Simulation summary

Calculations on slip by 1/3[2-1-10] on (01-10) in NbSi2 in No. 180 (between atomic planes 0.66 Å apart) with LDA on r²SCAN geometries (remark: not checked against measurements) yield a unstable stacking fault energy (relaxed only along the normal) of 2932 mJ/m².
Calculations on the gas-phase dissociation BH(NMe3) → BH + NMe3 with ωB97M-V//ωB97X-D3(BJ) (remark: not checked against measurements; a ground state's spin is unsure) yield a bond dissociation energy at 0 K of 1.05 eV.
Calculations on the gas-phase reaction NI2 → NI + I with a collision-limit estimate on r²SCAN-D4//PBE0-D3(BJ) (remark: not checked against measurements) yield a log10 of an upper bound on the high-pressure rate constant in s⁻¹ (200 °C) of 1.8, a log10 of an upper bound on the high-pressure rate constant in s⁻¹ (300 °C) of 4.2 and a log10 of an upper bound on the high-pressure rate constant in s⁻¹ (400 °C) of 5.9.
With PBEsol (partly with r²SCAN force constants) + T-matrix, we obtain for a vacancy on N's site in w-AlN (charge +1) (remark: not checked against measurements; the defect's scattering is probably a little low; a weak resonance can come from the cell's size; a lower structure may have been missed; this charge state may not be the stable one) a resonant phonon-scattering frequency of 5.0 THz.
With optB88-vdW//rev-vdW-DF2, we obtain for the surface dissociation step AlH(CH3)F* + * → Al(CH3)F* + H* on Al/Rh-terminated RhAl(110) (remark: the same calculation in rev-vdW-DF2 missed its lab check) an activation barrier from the adsorbed reactant of 0.06 eV and an energy of the transition state relative to the gas-phase reactant of -2.60 eV.
Calculations on B at the Σ3 (110) twist grain boundary in bcc Mo (one solute atom per 0.84 nm²) with r2SCAN (remark: not checked against measurements) yield a free-surface segregation energy from an interstitial site in bulk Mo (negative if bound) (solute at its most stable site on either fracture surface) of -1.71 eV.
With r²SCAN+rVV10, we obtain for ZrO2 in the tetragonal P42/nmc structure with Ba replacing 6.25% of the cations, charge-balanced by vacancies on 3.12% of the O sites (stress-free, one quasi-random Zr30Ba2O62 cell) (remark: not checked against measurements; the tetragonal cell is distorted, and is tetragonal only on average) a Hill bulk modulus of 148 GPa and a Hill shear modulus of 47 GPa.
With scalar-relativistic r²SCAN, we obtain for an isolated neutral Sn–Ta atom pair (lowest electronic state found, relative to the separate atoms) (remark: not checked against measurements) an interaction energy (0.9 Å apart) of 437.7 eV and an interaction energy (1 Å apart) of 276.9 eV.
With RPBE//r²SCAN+rVV10, we obtain for the reaction O-H* + O-SiH2(NHtBu)* → (O)2SiH2* + tBuNH2 (later ligand exchange; following O-H* + SiH2(NHtBu)2 → O-SiH2(NHtBu)* + tBuNH2; the grafted Si is bonded to one O of the surface) on hydroxylated α-Al2O3(0001) with 15.3 bridging OH/nm² (1.37 nm² cell) (remark: r2SCAN+rVV10 missed its lab check on barriers; a higher saddle may lie on the way; the by-product is still bonded) a reverse barrier (from the adsorbed products) of 0.40 eV.
Calculations on an Al atom (in CH3Al; bonded to C, and to 3 N of the surface) of reacted AlMe2Cl (split into CH3Al (on N), CH3 (on Si) and Cl (on Si)) on clean β-Si3N4(10-10) surface (coverage 0.76 per nm²) with r²SCAN+rVV10 (remark: other products may be lower) yield a bond length Al-C of 1.92 Å, a shortest bond length Al-N (to the surface) of 1.84 Å, a longest bond length Al-N (to the surface) of 2.22 Å and a height above the adsorbate-free surface's top heavy atom of 1.1 Å.
Calculations on the reaction B-O + HF → B-F + H-O of one molecule with one B-O bond in BPSG dielectric containing three boron and two phosphorus atoms per 14 silicon atoms (represented by Si28B6P4O75) (lowest found in a search over such bonds) with r²SCAN on r²SCAN+rVV10 geometries (remark: the same calculation in r2SCAN+rVV10 missed its lab check on reaction energies; the glass is a bond-switching model; the attacked bond doesn't fully break) yield a reaction energy (from the free gas and the empty glass, negative if favourable) of -1.00 eV.
Calculations on the reaction O-Hf(C5H5)(NMe2)2* + O3 → O-Hf(C5H5)(NMe2)(NMeCH2-OOOH)* (oxidant's insertion; following O-H* + HfCp(NMe2)3 → O-Hf(C5H5)(NMe2)2* + HNMe2; the grafted Hf is bonded to one O of the surface) on α-cristobalite SiO2(101) with single silanols (one OH per surface Si) at 4.9 per nm² (1.63 nm² cell) with RPBE//r²SCAN+rVV10 (remark: not checked against measurements; a barrierless path may exist; a higher saddle may lie on the way; a lower path may exist; one determinant describes ozone poorly) yield a transition-state energy (relative to the separated reactants) of -0.28 eV and a reverse barrier of 1.35 eV.